{"formula": "cubic ruthenium monosilicide", "sg": "Pm-3m", "case": "Fe in solid solution, rich limits set by the pure elements or spontaneous vacancies, ignoring other compounds", "xc": "r²SCAN", "remark": "this method missed its lab check", "equilibrium activation energy Q for diffusion via Si vacancies in the Ru-rich limit, measured from its lowest-energy site [eV]": 3.55, "equilibrium activation energy Q for diffusion via Si vacancies in the Si-rich limit, measured from its lowest-energy site [eV]": 4.35}
{"formula": "cubic nickel disilicide", "sg": "Fm-3m", "case": "Au in solid solution, rich limits set by the pure elements or spontaneous vacancies, ignoring other compounds", "xc": "RPBE on r2SCAN geometries", "remark": "the same calculation in r2SCAN missed its lab check", "equilibrium activation energy Q for diffusion via Si vacancies in the Ni-rich limit, measured from its lowest-energy site [eV]": 1.46, "equilibrium activation energy Q for diffusion via Si vacancies in the Si-rich limit, measured from its lowest-energy site [eV]": 1.93}